{"compound": "CsRbS3V", "space_group": "C2/m", "method": "r2SCAN+rVV10", "enthalpy of formation [eV/atom]": -1.42}
{"compound": "F11MnNaZr2", "space_group": "C2/m", "method": "r2SCAN+U", "enthalpy of formation [eV/atom]": -3.73}
{"compound": "AgCu2F4", "space_group": "C2/c", "method": "r2SCAN+U", "enthalpy of formation [eV/atom]": -1.47}
{"compound": "Li3MnV2Se6", "space_group": "C2/m", "method": "DFT (r2SCAN)", "enthalpy of formation [eV/atom]": -1.11}
{"compound": "Au3Mg5", "space_group": "I4/mcm", "method": "DFT (r2SCAN)", "enthalpy of formation [eV/atom]": -0.50}
{"compound": "Co10CrGa5Mn4", "space_group": "R-3m", "method": "DFT (r2SCAN)", "enthalpy of formation [eV/atom]": -0.19}
{"compound": "Hf2ZrTaN", "space_group": "P4/mmm", "method": "DFT (r2SCAN)", "enthalpy of formation [eV/atom]": -0.75}
{"compound": "CaCoO12P4", "space_group": "C2/c", "method": "r2SCAN+U", "enthalpy of formation [eV/atom]": -2.53}
{"compound": "RbKCl2F2", "space_group": "I4mm", "method": "DFT (r2SCAN)", "enthalpy of formation [eV/atom]": -2.00}
{"compound": "Cl6TiTl2", "space_group": "Fm-3m", "experiment": "formation enthalpy -1330 kJ/mol", "method": "r2SCAN+rVV10", "enthalpy of formation [eV/atom]": -1.68}
{"compound": "AgCuTiS3", "space_group": "P21/m", "method": "DFT (r2SCAN)", "enthalpy of formation [eV/atom]": -0.84}
{"compound": "C18H12N2O6", "space_group": "P-1", "method": "r2SCAN+rVV10", "enthalpy of formation [eV/atom]": -0.11}